DFT results

MgO3Zn2 [I4/mmm] (-1.6% biaxial strain in the (001) plane) was studied in PET-MAD-S 1.6 (machine-learned potential), where its lattice thermal conductivity (κ_xx + κ_yy + κ_zz)/3 at room temperature equals 14.43 W m-1 K-1, its lattice thermal conductivity perpendicular to the c axis at room temperature equals 16.52 W m-1 K-1 and its average κ_L at room temperature (isotopically pure) equals 14.78 W m-1 K-1. CuHfZr2 [P4/mmm] (+1.6% biaxial strain in the (001) plane) was studied in sX-LDA, where its density of states within about 0.2 eV of the Fermi energy equals 0.846 states/eV per atom and its Fermi velocity averaged over the Fermi surface equals 3.283 10⁵ m/s. Within RPA@r²SCAN, SiTe [Fm-3m] is found to have an enthalpy of formation of 0.26 eV atom⁻¹. O2Ti [Pna2_1] was studied in HSE06+BSE, where its exciton binding energy (lowest direct state) equals 1.002 eV, its optical gap (lowest bright exciton) equals 3.967 eV and its index of refraction n at a wavelength of 589 nm accounting for electron-hole attraction equals 1.939. Experimentally, O2Ti (anatase, I41/amd) has a refractive index of 2.54 (at 550 nm). Experimentally, O2Ti (rutile, P42/mnm) has an exciton binding energy of 4 meV. Within GLLB-SC, PbZn3SSe3 [Cm] is found to have a directional harmonic mean hole mass ⟨1/m_h*⟩⁻¹ of 0.733 m₀. Within r²SCAN, CaMgN2Rh2 [P4/mmm] (remark: doubtful: the cell and its end members may not have kept one structure) is found to have a ΔH_mix relative to CaRhN (P4/mmm) and MgRhN (P4/mmm) of 90.76 meV/atom. ordered Mg0.25Hg0.25Zn0.25Cd0.25Te [Cm] was studied in HSE06, where its lattice parameter a equals 16.85 Å, its lattice parameter b equals 4.542 Å, its c lattice constant equals 7.884 Å, its mass per unit volume equals 5.685 g/cm3, its average nearest-neighbor distance ⟨d_NN⟩ equals 2.748 Å and its interaxial angle β in the conventional cell equals 117.9 deg. CrNi4 [I4/m] was studied in PBEsol+DMFT, where its computed bandgap energy equals 0.00 eV. Within optB88-vdW, CoMn [Pm-3m] is found to have an average volume per atom of 11.5 Å³/atom. Mg2Sn2P3As [C2] (+2.25% biaxial strain in the (001) plane) was studied in PBEsol, where its average volume per atom equals 26.0 Å³/atom. KHg2GaTe4 [I-42m] was studied in r²SCAN, where its enthalpy of formation equals -0.44 eV atom⁻¹. CsBrCl2 [P63/mmc] was studied in PBEsol+D4, where its directional harmonic mean hole mass ⟨1/m_h*⟩⁻¹ equals 1.997 m₀, its elastic tensor component C11 equals 28.79 GPa, its elastic tensor component C12 equals 26.09 GPa, its elastic tensor component C13 equals 12.74 GPa and its elastic tensor component C33 equals 11.45 GPa. Within PET-OMAD-S (machine-learned potential), Cu2PdZn [Fm-3m] is found to have an ω_max(Γ) of the simulation cell of 223.9 cm-1. Within r²SCAN, AlBeInTe4 [I-4] is found to have an elastic tensor component C33 of 56.03 GPa, an elastic tensor component C44 of 29.22 GPa, an ω_max(Γ) of the simulation cell of 427.4 cm-1, a ν_H of 0.252, a longitudinal sound velocity v_l (polycrystalline) of 3.568 km s⁻¹ and a v_t (polycrystal) of 2.056 km s⁻¹. Ge2V [I4/mmm] (+3.6% shear strain between [001] and [110]) was studied in r²SCAN (remark: without LO-TO splitting), where its ω_max(Γ) equals 253 cm-1. Y2LuF3Br6 [C2/m] was studied in M06-SX, where its computed bandgap energy equals 5.26 eV.